Simulation summary

Within r²SCAN+rVV10, WTaTe4 [Pmn21, no. 31] is found to have an average net Bader charge per Ta atom of 1.21 e, an average net Bader charge per W atom of 0.54 e and an average net Bader charge per Te atom of -0.44 e.